Simulation summary

hydroxylated (001) surface of anatase TiO2 with 4.7 terminal OH groups per nm², surface O atom (bonded to H and 2 Ti; 1.1 Å below the adsorbate-free surface's top heavy atom) beside the adsorbed product of the step O-H* + TiCl4 → O-TiCl3* + HCl, coverage = 0.78/nm2 / HSE06 ΔSCF on r2SCAN+rVV10 geometries (remark: its lab check passed, but had no case like this; the real surface's full reconstruction is left out; the product may have lower forms) / core-level O 1s binding energy (from the vacuum level of the adsorbate-free surface, calibrated to one measured line) 537.05 eV / core-level O 1s binding-energy shift (relative to the substrate's own line) 1.30 eV
a-InGaZnO (In:Ga:Zn = 5:1:6), In atom (bonded to 6 O; 2.97 Å from the defect) at interstitial H (charge +1; as a hydroxyl; nearest metals In at 2.4 Å, Zn at 2.5 Å, In at 2.6 Å, In at 2.7 Å and In at 3.0 Å) / r2SCAN (remark: not checked against measurements; a learned potential made the glass; without the cell's charged background, about 0.2 eV higher per unit of positive charge; with the core hole its sign may differ) / initial-state In 1s binding-energy shift (relative to its element's mean in the defect-free film) -0.18 eV / initial-state In 1s binding-energy shift (relative to the same atom without the defect) 0.01 eV
one NO molecule on free-standing 1L h-BN with a double-ring V10 pore, its 8 pore-edge atoms each carrying one H, relaxed defect has inequivalent sides, one taken as the top / transition-state theory on r2SCAN+rVV10 (remark: not checked against measurements; rough, by a factor of ten or more; no tunnelling) / log10 of the rate of crossing the barrier through the sheet in s⁻¹ (per opening, from the gas at 1 bar, 25 °C) 4.4 / log10 of the prefactor for crossing the barrier through the sheet in s⁻¹ (per opening, from the gas at 1 bar, 25 °C) 5.4 / log10 of the rate of crossing the barrier through the sheet in s⁻¹ (per opening, from the gas at 1 bar, 400 °C) 5.5 / log10 of the prefactor for crossing the barrier through the sheet in s⁻¹ (per opening, from the gas at 1 bar, 400 °C) 5.9
bare diamond(001) surface, 2×1 reconstructed, neutral N atom on C's site, lateral cell area of 1.01 nm² / r2SCAN+rVV10 (remark: a carrier lies partly on the slab's underside; the reference's carrier lies at the surface, so it depends on that one's depth) / mean length of the N atom's bonds to the host (in the top atomic layer) 1.50 Å / mean length of the N atom's bonds to the host (in the sixth atomic layer) 1.56 Å
a shorted capacitor of polar (Pca21) Hf0.5Zr0.5O2 (001) between RuAl(110) electrodes, 8 cation planes thick, ordered alloy, CsCl-type RuAl strained to fit the film, abrupt single-domain model, polarization counted from cubic fluorite, with 1 O added for each outermost cation at its top interface, at the bottom electrode / PBEsol on r2SCAN+rVV10 geometries (remark: the same calculation in r2SCAN+rVV10 missed its lab check; an electrode reconstructed; includes any change in the interface's bonding) / change in the electron barrier on polarization switching (pointing away from the electrode minus toward it) -0.13 eV
a-InGaZnO (In:Ga:Zn = 5:1:3), O atom (bonded to 3 In and 1 Zn at 1.97 to 2.25 Å), quenched, defect-free, sample ID 5 / r2SCAN with semicore states (remark: such values missed their lab check; a learned potential made the glass) / quadrupole coupling C_Q of ¹⁷O -1.94 MHz
bare InP(110), etch step (*F)(*P)(*PF)2InF2 → the surface without it + InF3(g) (InF3 leaving; once the site has reacted with 3 F2), 1.47 nm² cell / r2SCAN+rVV10 (remark: not checked against measurements; a lower path may exist; it's only for a move to another site; the saddle may be that of another motion) / activation barrier 0.71 eV / reverse barrier (from an intermediate) 0.69 eV
Si (Fd-3m), ordered alloy with N on 1 of 16 Si sites, neutral Si15N cell of symmetry R3m, in tension along [111], other stresses relaxed / r2SCAN (remark: run without spin, though a magnetic state lies lower at the highest stress; the cell distorts with no load, and only one orientation of that was followed) / transverse strain (along [1-10], at 15% tensile strain) -1.4 % / transverse strain (along [1-10], at 17.5% tensile strain) -1.6 % / transverse strain (along [1-10], at 20% tensile strain) -1.8 %
clean (110) surface of molybdenum, band of the antisymmetric Mo-N stretch of N bonded to two C and two Mo (mixed with the skeletal bend at N bonded to two C and two Mo; one mode per cell) at the reacting site before the step NMe2* → NMe* + CH3* (earlier: NMe2 is adsorbed alone), A_cell = 1.1 nm² / PBEsol (remark: such values missed their lab check in r2SCAN+rVV10) / harmonic wavenumber 386 cm-1
clean (111) surface of iridium, band of the C-H stretch of CH bonded to two C and Co (5 modes per cell) at the reacting site after the step CoCp(CO)2 → Co(C5H5)(CO)* + CO*, A_cell = 1.0 nm² / r2SCAN+rVV10 (remark: not checked against measurements; the product may have lower forms) / infrared intensity (per cell, field normal to the surface) 0.3 km/mol
amorphous In-Ga-Zn oxide (In:Ga:Zn = 2:1:3), In atom (bonded to 5 O; to 6 O without the defect; 2.49 Å from the defect) at an O vacancy with one H 3.7 Å away (charge +1; as H on metal; the missing O was bonded to 3 In and 2 Zn; the metals nearest to the vacant site are Zn at 2.2 Å, In at 2.2 Å, In at 2.3 Å, In at 2.5 Å and Zn at 2.5 Å) / r2SCAN (remark: not checked against measurements; a learned potential made the glass; without the cell's charged background, about 0.2 eV higher per unit of positive charge; with the core hole its sign may differ) / initial-state In 1s binding-energy shift (relative to its element's mean in the defect-free film) -0.01 eV / initial-state In 1s binding-energy shift (relative to the same atom without the defect) 0.33 eV
α-cristobalite SiO2(101) with 4.9 F atoms per nm², ligand transfer F* + SiF2Cl2 → Cl* + SiF3Cl, which hands Cl to a top Si atom (originally bonded to 3 O and 1 F), A = 1.63 nm² per surface cell / transition-state theory on HSE06-D3(BJ)//r2SCAN+rVV10 (remark: r2SCAN+rVV10 missed its lab check on barriers) / log10 of the rate of crossing the barrier in s⁻¹ (from the gas at 1 Torr, per free site, 150 °C) -19.9 / log10 of the rate of crossing the barrier in s⁻¹ (from the gas at 1 Torr, per free site, 250 °C) -16.1 / log10 of the rate of crossing the barrier in s⁻¹ (from the gas at 1 Torr, per free site, 350 °C) -13.4 / log10 of the rate constant of crossing the barrier in s⁻¹ (from the adsorbed state, 150 °C) -12.6 / log10 of the rate constant of crossing the barrier in s⁻¹ (from the adsorbed state, 250 °C) -8.1 / log10 of the rate constant of crossing the barrier in s⁻¹ (from the adsorbed state, 350 °C) -4.9